Calculated properties

r2SCAN meta-GGA gives Au₂InAl (P2₁/m) (remark: metallic, and in good metals electrons carry most of the heat) a bulk/shear modulus ratio of 4.45, a longitudinal elastic wave velocity (v_l) of 3.28 km s⁻¹, a v_t of 1.37 km s⁻¹, a Debye velocity of 1.54 km s⁻¹, a Debye temperature of 172 K and a glass limit of κ_lat of 0.47 W/(m K).

r²SCAN+rVV10 predicts that TaSb3S8 (R-3m) has a reflectance (λ = 450 nm) of 28 %, a reflectance (λ = 550 nm) of 23 %, a reflectance (λ = 633 nm) of 26 % and a reflectance (λ = 650 nm) of 26 %.

r²SCAN shifted to the HSE06 gap predicts that K3ScCr2Se6 (C2/m) has an index of refraction at 589 nm for light polarized perpendicular to the ab-plane of 2.66, a refractive index along the b axis at 589 nm of 3.36 and a n (E ∥ a, λ = 589 nm) of 3.36.

r²SCAN+rVV10 shifted to the HSE06 gap gives KPm2AgS4 (Cmcm) a n (E ∥ a, λ = 589 nm) of 2.56, a refractive index along the b axis at 589 nm of 2.49 and a refractive index along the c axis at 589 nm of 2.58.

r²SCAN+U gives Li3CoMnO5 (C2/m) a main component V_zz of the EFG tensor at Co of 1.47 ×10²¹ V/m², a η_Q(Co) of 0.11, an unsigned quadrupole coupling constant (QCC) of Co of 14.9 MHz, a highest NQR transition frequency for Co of 3.19 MHz, a main component V_zz of the EFG tensor at Mn of -3.53 ×10²¹ V/m² and a η_Q(Mn) of 0.43.

r2SCAN meta-GGA predicts that Heusler Ru2TaGa (Fm-3m) has a Ru 4d partial density of states at the Fermi level per eV per Ru atom of 0.009, a Ta 5d partial density of states at the Fermi level per eV per Ta atom of 0.042, a Ga 4s partial density of states at the Fermi level per eV per Ga atom of 0.00 and a Ga 4p partial density of states at the Fermi level per eV per Ga atom of 0.001.

r²SCAN+rVV10 predicts that Sc₂BiTe (R3m) has an interband contribution to ε_2 at 3 eV of 12 and an interband contribution to ε_2 at 5 eV of 8.3.

r²SCAN+rVV10 predicts that Ca₃In₃SnBi₂ (P-62m) has an unsigned quadrupole coupling constant (QCC) of In of 52.0 MHz, a highest NQR transition frequency for In of 8.63 MHz, a main component V_zz of the EFG tensor at Sn of 6.61 ×10²¹ V/m², a η_Q(Sn) of 0.00, a main component V_zz of the EFG tensor at Bi of -51.1 ×10²¹ V/m² and a η_Q(Bi) of 0.00.

r2SCAN meta-GGA predicts that HfZrCo (Fmmm) has a DOS at E_F of 0.74 per eV per atom.

r2SCAN meta-GGA gives Ti₃C₂ MXene (P6₃/mmc) a main component V_zz of the EFG tensor at C of 0.40 ×10²¹ V/m² and a η_Q(C) of 0.00.

r²SCAN+rVV10 gives CuS2O6F2 (P-1) an elastic stiffness constant C24 of -4.9 GPa, an elastic stiffness constant C25 of -0.3 GPa, an elastic stiffness constant C26 of 1.5 GPa, an elastic stiffness constant C34 of 4.3 GPa, an elastic stiffness constant C35 of -2.7 GPa and an elastic stiffness constant C36 of -0.1 GPa.

r²SCAN + SOC gives MgVBO₄ (Cmcm) a m_L(V) with the spin axis along [0.02 1 0] of -0.036 μ_B and a V orbital moment for magnetization along the c axis of -0.028 μ_B.